{"formula": "C4MoSc2V", "sg": "P63/mmc", "case": "(10-13) surface plane", "xc": "PBEsol", "γ_surf [J/m2]": 2.5}
{"formula": "Nb6C5H", "sg": "C2/m", "case": "(131) surface plane", "xc": "r2SCAN", "γ_surf [J/m2]": 1.7}
{"formula": "B2N3Ni2Sm3", "sg": "I4/mmm", "case": "(001) surface plane, no spin", "xc": "r2SCAN", "γ_surf [J/m2]": 1.1}
{"formula": "O8Ra6Th", "sg": "Fm-3m", "case": "(100) surface plane", "xc": "r2SCAN", "γ_surf [J/m2]": 0.4}
{"formula": "IrTe3", "sg": "P21/c", "case": "(100) surface plane", "xc": "r2SCAN+rVV10", "γ_surf [J/m2]": 0.6}
{"formula": "BeKO9P3", "sg": "P212121", "case": "(001) surface plane, another cut", "xc": "r2SCAN+rVV10", "γ_surf [J/m2]": 0.6}
{"formula": "Ga2Ge3Se", "sg": "I-4m2", "case": "(001) surface plane", "xc": "r2SCAN+rVV10", "γ_surf [J/m2]": 0.9}
{"formula": "Mg2O8Ti3", "sg": "P4332", "case": "(100) surface plane", "xc": "r2SCAN", "γ_surf [J/m2]": 1.1}
{"formula": "BMn2Re", "sg": "Cmcm", "case": "(011) surface plane", "xc": "r2SCAN", "γ_surf [J/m2]": 2.6}
{"formula": "ScCoGa2Al11", "sg": "P4mm", "case": "(113) surface, no spin", "xc": "PBEsol", "γ_surf [J/m2]": 1.2}
{"formula": "AlKO2", "sg": "Pna21", "case": "(100) surface plane", "xc": "r2SCAN+rVV10", "γ_surf [J/m2]": 1.4}
{"formula": "YMoN2", "sg": "Pnma", "case": "(102) surface", "xc": "r2SCAN", "γ_surf [J/m2]": 2.0}
{"formula": "Au2LuMgSn2", "sg": "P-4m2", "case": "(112) surface plane", "xc": "r2SCAN", "γ_surf [J/m2]": 1.1}
{"formula": "Sn3As4", "sg": "P-43m", "case": "(111) surface", "xc": "r2SCAN", "remark": "may be polar", "γ_surf [J/m2]": 0.6}
{"formula": "HNOSn", "sg": "C2/m", "case": "(100) surface plane", "xc": "r2SCAN+rVV10", "γ_surf [J/m2]": 0.3}
{"formula": "HoMg2S3", "sg": "P-3m1", "case": "(10-13) surface plane", "xc": "r2SCAN+rVV10", "γ_surf [J/m2]": 0.8}
{"formula": "cubic Laves phase LaMg2", "case": "(111) surface plane", "xc": "r2SCAN", "γ_surf [J/m2]": 0.9}
{"formula": "S4Sn2TeTl2", "sg": "C2/c", "case": "(110) surface plane", "xc": "r2SCAN+rVV10", "γ_surf [J/m2]": 0.3}
{"formula": "Ta5W2Mo2B2", "sg": "Cmmm", "case": "(110) surface", "xc": "r2SCAN", "γ_surf [J/m2]": 3.7}
{"formula": "Sc3SiS2", "sg": "Immm", "case": "(150) surface", "xc": "r2SCAN", "γ_surf [J/m2]": 0.9}
{"formula": "LiLuN3Ta", "sg": "C2", "case": "(10-1) surface plane", "xc": "r2SCAN", "γ_surf [J/m2]": 1.1}
{"formula": "BaCl2F2Zn", "sg": "Cmc21", "case": "(111) surface plane", "xc": "r2SCAN", "γ_surf [J/m2]": 0.3}
{"formula": "KV4O10F", "sg": "Cmc21", "case": "(310) surface", "xc": "r2SCAN", "γ_surf [J/m2]": 0.3}
{"formula": "O15SbV5", "sg": "P4/n", "case": "(001) surface plane", "xc": "r2SCAN+rVV10", "γ_surf [J/m2]": 0.3}
{"formula": "Ni2O7Y2", "sg": "Fd-3m", "case": "(110) surface plane, no spin", "xc": "r2SCAN+U", "remark": "may be polar", "γ_surf [J/m2]": 1.5}
{"formula": "BiO2", "sg": "C2/c", "case": "(110) surface", "xc": "r2SCAN+rVV10", "γ_surf [J/m2]": 0.8}
{"formula": "LiN12Sn5VZn5", "sg": "Pc", "case": "(001) surface plane", "xc": "r2SCAN", "γ_surf [J/m2]": 1.6}
{"formula": "Fe2MgO6Pd", "sg": "Pna21", "case": "(011) surface plane", "xc": "r2SCAN+U", "γ_surf [J/m2]": 1.3}
{"formula": "Ba2O9Ru3", "sg": "I23", "case": "(100) surface plane", "xc": "r2SCAN", "γ_surf [J/m2]": 1.0}
{"formula": "chalcopyrite AlAs2Ga", "case": "(101) surface plane", "xc": "r2SCAN+rVV10", "γ_surf [J/m2]": 1.2}
{"formula": "Ni2O4Si spinel", "case": "(100) surface plane", "xc": "r2SCAN+U", "γ_surf [J/m2]": 1.6}
{"formula": "2H-Te2W", "case": "(0001) surface plane", "xc": "r2SCAN+rVV10", "γ_surf [J/m2]": 0.2}